First-principles data

DFT-r2SCAN run on an O vacancy with added H near the interface of amorphous HfO2 on amorphous SiO2, 0.3 Å into the amorphous HfO2 from interface 1 (remark: one site in one model; the passivant doesn't stay bonded at the defect; includes a wider rearrangement of the stack; the same calculation in HSE06 missed its lab check) finished: (+3/+1) charge transition level above the a-HfO2 VBM = 1.66 eV